PET-OMat-S+D3(BJ) (machine-learned potential) run on AgCuAlGaTe4 (I-4) finished: shear sound speed (polycrystalline) = 1.759 km/s, ΘD (elastic) = 192.7 K
GGA-PBEsol run on RbNaZnO2 (C2/c) finished: shear sound speed (polycrystalline) = 1.845 km/s, ΘD (elastic) = 248.2 K